Task: estimate the PET-OMat-S (machine-learned potential) result for trigonal Pt₃Bi₄Te₂ in P31m.
Answer: E_f -0.27 eV per atom

Q: What does DFT-LDA give for rhombohedral SrCoNi₂ in R-3m?
A: The E_f is 0.07 eV per atom.

Q: What does r²SCAN give for tetragonal CoSnPb in P4/mbm?
A: The E_f is 0.27 eV per atom.

Q: What does r²SCAN give for tetragonal Ti₅In₄ in I4/mmm?
A: The E_f is -0.18 eV per atom.

Task: estimate the HSE result for Al2Nb2C3 in C2/m.
Answer: E_f -0.06 eV per atom

Q: What does HSE06+D3(BJ) give for monoclinic Hf₂Sn₃Se₁₀ in C2/m (remark: doubtful: it includes the strain energy of another functional's geometry)?
A: The E_f is -0.78 eV per atom.

Q: What does DFT-LDA give for orthorhombic LaPSe in Pnma (remark: doubtful: it includes the strain energy of another functional's geometry)?
A: The E_f is -1.52 eV per atom.

Task: estimate the GGA-PBEsol result for rhombohedral Ti₂Cr₂C₃N in R-3m.
Answer: E_f -0.69 eV per atom

Task: estimate the HSE result for Pt2Co2SiGe in P4mm (remark: doubtful: the cell isn't fully relaxed).
Answer: E_f -0.43 eV per atom

Task: estimate the rev-vdW-DF2 result for monoclinic TaSn₂S₃Te₂Se in Cm.
Answer: E_f -0.47 eV per atom

Q: What does GGA-PBEsol give for IrRhP4 in Pc?
A: The E_f is -0.76 eV per atom.

Task: estimate the PBEsol+D3 result for tetragonal ordered BeSe₀.₅Te₀.₅ in I-42d (remark: doubtful: it includes the strain energy of another functional's geometry).
Answer: E_f -0.54 eV per atom